Calculated properties

Formula, Symmetry, Theory, Result
CsInP2Rb2, Ibam, r²SCAN+rVV10, nearest-neighbour bond length d(In–P) 2.65 Å; nearest-neighbour bond length d(Rb–P) 3.36 Å; first-neighbor distance r(Cs–Cs) 3.50 Å
Cu5Te6, C2/m, DFT-r2SCAN, nearest-neighbour bond length d(Cu–Te) 2.58 Å
Mg4MnPt5, P4/mmm, DFT-r2SCAN, nearest-neighbour bond length d(Mn–Pt) 2.71 Å; nearest-neighbour bond length d(Mg–Pt) 2.73 Å
CaPuF6, Fm-3m, DFT-r2SCAN, nearest-neighbour bond length d(Pu–F) 2.15 Å; nearest-neighbour bond length d(Ca–F) 2.25 Å
BiGe2La4, I-42d, DFT-r2SCAN, nearest-neighbour bond length d(La–Ge) 3.05 Å; nearest-neighbour bond length d(La–Bi) 3.27 Å
GeRbTe3, P-1, r²SCAN+rVV10, nearest-neighbour bond length d(Ge–Te) 2.54 Å; nearest-neighbour bond length d(Rb–Te) 3.67 Å
La2ScSi2, P4/mbm, DFT-r2SCAN, first-neighbor distance r(Si–Si) 2.47 Å; nearest-neighbour bond length d(Sc–Si) 3.00 Å; nearest-neighbour bond length d(La–Si) 3.15 Å
Cl6GdK3, R-3, r²SCAN+rVV10, nearest-neighbour bond length d(Gd–Cl) 2.67 Å; nearest-neighbour bond length d(K–Cl) 3.05 Å
B4UW, Pbam, DFT-r2SCAN, first-neighbor distance r(B–B) 1.76 Å; nearest-neighbour bond length d(W–B) 2.35 Å; nearest-neighbour bond length d(U–B) 2.67 Å
MgOSc3, Pm, DFT-r2SCAN, nearest-neighbour bond length d(Sc–O) 1.98 Å; nearest-neighbour bond length d(Sc–Mg) 3.23 Å
chromium antimonate, I41md, r²SCAN+U, nearest-neighbour bond length d(Sb–O) 1.96 Å; nearest-neighbour bond length d(Cr–O) 1.97 Å
Sc2ZnZr, P4mm, DFT-r2SCAN, nearest-neighbour bond length d(Sc–Zn) 2.87 Å; nearest-neighbour bond length d(Zr–Zn) 2.93 Å; nearest-neighbour bond length d(Sc–Zr) 3.17 Å
CaMg(AsO4)F, C2/c, DFT-r2SCAN, nearest-neighbour bond length d(As–O) 1.69 Å; nearest-neighbour bond length d(Mg–F) 1.91 Å; nearest-neighbour bond length d(Ca–F) 2.24 Å
CoLa6Rh, R-3, DFT-r2SCAN, nearest-neighbour bond length d(La–Co) 2.77 Å; nearest-neighbour bond length d(La–Rh) 2.87 Å
Rb2AgU3S8, Cm, r²SCAN+rVV10, nearest-neighbour bond length d(Ag–S) 2.59 Å; nearest-neighbour bond length d(U–S) 2.65 Å; nearest-neighbour bond length d(Rb–S) 3.26 Å
Ba2PdSe5Zr, Cmc21, r²SCAN+rVV10, nearest-neighbour bond length d(Pd–Se) 2.48 Å; nearest-neighbour bond length d(Zr–Se) 2.68 Å; nearest-neighbour bond length d(Ba–Se) 3.18 Å